## monoclinic Al₂In₂Au₂AgCuTe₈ in C2, no. 5
DFT-HSE06 results
mixing enthalpy with respect to I-4 CuAuInAlTe₄ and I-4 AgAuInAlTe₄: 2.504 meV/atom